Simulation summary

Si(nPr)(OMe)3 adsorbed on Ru(0001), with a quarter layer of O in hcp hollows (2×2), molecular adsorption, coverage 0.57 nm⁻² / r2SCAN+rVV10 / shortest bond length between an O atom of the adsorbate and an Ru atom of the surface 2.33 Å / largest change in C–O bond distance upon adsorption 0.037 Å / largest change in Si–O bond distance upon adsorption 0.031 Å
dissociation of adsorbed CHCH(O)CHC into adsorbed CCHCH(C)O and H on Ir(111) / harmonic transition-state theory on RPBE//rev-vdW-DF2 / base-10 logarithm of the forward reaction rate constant in s⁻¹ at 200 °C 7.7 / base-10 logarithm of the forward reaction rate constant in s⁻¹ at 300 °C 8.7 / base-10 logarithm of the forward reaction rate constant in s⁻¹ at 400 °C 9.4 / log10(k_rev/s⁻¹) at 300 °C, per site at unit coverages 7.8
the gas-phase dissociative ionization e⁻ + FeCl3 → FeCl2 + Cl⁺ + 2 e⁻ / CCSD(T)//ωB97X-D3(BJ) (remark: not checked against measurements) / thermochemical threshold at 0 K 15.34 eV
surface reaction Al(CH3CH(CH3)O)(ads) → Al(ads) + CH3CH(CH3)O(ads) on Al3Ti(110) with Al termination / rev-vdW-DF2 / breaking Al-O bond distance at the TS 2.03 Å / magnitude of the TS imaginary frequency with the slab atoms held fixed 20 cm^-1 / Q_ads^TS (Bader, net) -0.70 e / zero-point vibrational energy correction to the forward reaction barrier -0.03 eV